r2SCAN meta-GGA gives the (001) surface of Al2(B3O7)(OH) (space group Pnma) (ending in O over 2 Al) an occupied surface-state level above the bulk VBM of 1.27 eV, an unoccupied surface-state depth (Ec − Ess) of 0.18 eV and a mean of the two principal surface stresses (tension positive) of 0.8 N/m.

r2SCAN meta-GGA gives the (100) surface of Ba3AlO4F (space group Pnma) (ending in O (out of OF) over F (out of OF), 2 Ba, Al, 2 O, Ba, O, O, Ba, 2 O, Al, 2 Ba, OF, OF and 2 Ba) an occupied surface-state level above the bulk VBM of 0.28 eV, an unoccupied surface-state depth (Ec − Ess) of 1.51 eV and a mean of the two principal surface stresses (tension positive) of -0.3 N/m.

r2SCAN meta-GGA predicts that the (001) surface of Ba2SrO3 (space group Immm) (ending in Ba over O) has an occupied surface-state level above the bulk VBM of 0.21 eV and a mean of the two principal surface stresses (tension positive) of 1.2 N/m.

r2SCAN meta-GGA gives a (010)-oriented O6SrV2 surface (space group Pnma) (O6SrV2 termination above O6SrV2) an occupied surface-state level above the bulk VBM of 0.39 eV and a mean of the two principal surface stresses (tension positive) of 1.1 N/m.

r2SCAN+rVV10 gives a (010)-oriented Ca4Se5Sr surface (space group C2/m) (Ca4Se5Sr termination above Ca4Se5Sr) an occupied surface-state level above the bulk VBM of 0.52 eV and a mean of the two principal surface stresses (tension positive) of 0.6 N/m.

r2SCAN+rVV10 predicts that the (010) surface of C3H5LiO4 (space group P21/c) (ending in H over O) has an occupied surface-state level above the bulk VBM of 0.44 eV and a mean of the two principal surface stresses (tension positive) of -0.2 N/m.

r2SCAN meta-GGA predicts that a (101)-oriented α-O2Te surface (space group P41212) (Te termination above O) has an occupied surface-state level above the bulk VBM of 0.17 eV, an unoccupied surface-state depth (Ec − Ess) of 0.18 eV and a mean of the two principal surface stresses (tension positive) of 0.6 N/m.

r2SCAN meta-GGA predicts that a (100)-oriented BaF6Mg2 surface (space group P4/mmm) (a half layer of BaF2 termination above Mg2F4) has an occupied surface-state level above the bulk VBM of 0.19 eV, an unoccupied surface-state depth (Ec − Ess) of 0.94 eV and a mean of the two principal surface stresses (tension positive) of 1.2 N/m.

r2SCAN+U predicts that the (100) surface of CaMn4Si5O15 (space group P-1) (ending in MnO over O) has an occupied surface-state level above the bulk VBM of 0.11 eV, an unoccupied surface-state depth (Ec − Ess) of 0.64 eV and a mean of the two principal surface stresses (tension positive) of 0.8 N/m.

r2SCAN meta-GGA gives the (10-10) surface of LaInIrO6 (space group P-31c) (ending in In (out of InIrO2) over 2 O, IrO2 (out of InIrO2), 2 O, 2 La, 2 O and InIrO2) an occupied surface-state level above the bulk VBM of 0.12 eV, an unoccupied surface-state depth (Ec − Ess) of 0.32 eV and a mean of the two principal surface stresses (tension positive) of 0.1 N/m.

r2SCAN meta-GGA predicts that a (101)-oriented O4Rb2Ru surface (space group Pnma) (a half layer of O termination above a half layer of O and RuO2) has an occupied surface-state level above the bulk VBM of 0.59 eV, an unoccupied surface-state depth (Ec − Ess) of 0.13 eV and a mean of the two principal surface stresses (tension positive) of -0.1 N/m.

r2SCAN meta-GGA predicts that a (120)-oriented Gd2O6W surface (space group P212121) (2 O termination above O) has an occupied surface-state level above the bulk VBM of 0.74 eV and a mean of the two principal surface stresses (tension positive) of 1.4 N/m.

r2SCAN meta-GGA predicts that a (100)-oriented Mo4O15Y2 surface (space group P21/c) (a half layer of O termination above O and MoO) has an occupied surface-state level above the bulk VBM of 0.28 eV and a mean of the two principal surface stresses (tension positive) of 0.4 N/m.

r2SCAN meta-GGA predicts that the (10-14) surface of nitratine (NaNO3) (space group R-3c) (ending in O over NaNO) has an occupied surface-state level above the bulk VBM of 0.18 eV and a mean of the two principal surface stresses (tension positive) of 0.3 N/m.

r2SCAN meta-GGA predicts that the (100) surface of KClO3 (space group Pnma) (ending in O over Cl) has an occupied surface-state level above the bulk VBM of 0.12 eV and a mean of the two principal surface stresses (tension positive) of 0.2 N/m.

r2SCAN meta-GGA gives a (001)-oriented m-LaO4V surface (O termination above 2 O) an occupied surface-state level above the bulk VBM of 0.31 eV and a mean of the two principal surface stresses (tension positive) of 1.7 N/m.

r2SCAN meta-GGA gives a (100)-oriented melilite-type Ge2MgO7Sr2 surface (O termination above Sr) an occupied surface-state level above the bulk VBM of 1.26 eV and a mean of the two principal surface stresses (tension positive) of 0.8 N/m.

r2SCAN+U predicts that the (11-20) surface of Zn2Mo3O8 (space group P63mc) (ending in O over half a plane of O and Mo) has an occupied surface-state level above the bulk VBM of 0.77 eV and a mean of the two principal surface stresses (tension positive) of -0.4 N/m.

r2SCAN meta-GGA gives a (10-10)-oriented Al3Ca3O14SbSi2 surface (space group P321) (O termination above Ca) an occupied surface-state level above the bulk VBM of 1.29 eV and a mean of the two principal surface stresses (tension positive) of -1.6 N/m.

r2SCAN meta-GGA gives a (11-20)-oriented O6SnSr4 surface (space group R-3c) (2 Sr termination above 2 O) an occupied surface-state level above the bulk VBM of 0.15 eV, an unoccupied surface-state depth (Ec − Ess) of 0.41 eV and a mean of the two principal surface stresses (tension positive) of 0.2 N/m.

r2SCAN meta-GGA predicts that a (101)-oriented Cu2Fe2O5S2Sr3 surface (space group I4/mmm) (a half layer of Sr termination above O) has an occupied surface-state level above the bulk VBM of 0.31 eV, an unoccupied surface-state depth (Ec − Ess) of 0.24 eV and a mean of the two principal surface stresses (tension positive) of 1.0 N/m.

r2SCAN+U predicts that a (241)-oriented Mg3O4V surface (space group Cmmm) (Mg3O4V termination above Mg3O4V) has an occupied surface-state level above the bulk VBM of 0.38 eV, an unoccupied surface-state depth (Ec − Ess) of 1.45 eV and a mean of the two principal surface stresses (tension positive) of 0.8 N/m.

r2SCAN+U predicts that the (001) surface of BaV3O8 (space group P21/m) (ending in O over O and V) has an occupied surface-state level above the bulk VBM of 0.37 eV and a mean of the two principal surface stresses (tension positive) of 1.7 N/m.

r2SCAN+U predicts that a (01-12)-oriented 9R-BaMnO3 surface (a half layer of O termination above Ba) has an occupied surface-state level above the bulk VBM of 0.32 eV, an unoccupied surface-state depth (Ec − Ess) of 0.30 eV and a mean of the two principal surface stresses (tension positive) of 0.6 N/m.

r2SCAN meta-GGA gives a (001)-oriented Mg3O8Ta2 surface (space group C2/c) (Mg termination above O) an occupied surface-state level above the bulk VBM of 0.42 eV and a mean of the two principal surface stresses (tension positive) of 2.0 N/m.

r2SCAN meta-GGA predicts that the (001) surface of CaAsO3 (space group P-1) (ending in AsO2 over As) has an occupied surface-state level above the bulk VBM of 0.35 eV and a mean of the two principal surface stresses (tension positive) of 1.0 N/m.

r2SCAN+rVV10 predicts that the (100) surface of Na4Ge2Se5 (space group P-1) (ending in half a plane of Na over Se and Na) has an occupied surface-state level above the bulk VBM of 0.20 eV and a mean of the two principal surface stresses (tension positive) of 0.0 N/m.

r2SCAN+U gives a (110)-oriented surface of jacobsite (Fe2MnO4) (a half layer of Fe termination above O) an occupied surface-state level above the bulk VBM of 0.34 eV and a mean of the two principal surface stresses (tension positive) of 0.6 N/m.

r2SCAN meta-GGA predicts that a (010)-oriented Cl4MgNa2 surface (space group Pbam) (Cl termination above Na) has an occupied surface-state level above the bulk VBM of 0.14 eV, an unoccupied surface-state depth (Ec − Ess) of 0.20 eV and a mean of the two principal surface stresses (tension positive) of -0.1 N/m.

r2SCAN meta-GGA gives a (100)-oriented O2SScY surface (space group P4mm) (a half layer of ScOS termination above YO) an occupied surface-state level above the bulk VBM of 0.88 eV and a mean of the two principal surface stresses (tension positive) of 0.7 N/m.

r2SCAN+U gives the (10-10) surface of LiMnFeF6 (space group P321) (ending in half a plane of F over half a plane of F and F) an occupied surface-state level above the bulk VBM of 0.18 eV and a mean of the two principal surface stresses (tension positive) of -0.6 N/m.

r2SCAN+U gives a (10-1)-oriented Ca5CoO6 surface (space group C2/m) (Ca5CoO6 termination above Ca5CoO6) an occupied surface-state level above the bulk VBM of 0.11 eV and a mean of the two principal surface stresses (tension positive) of 2.0 N/m.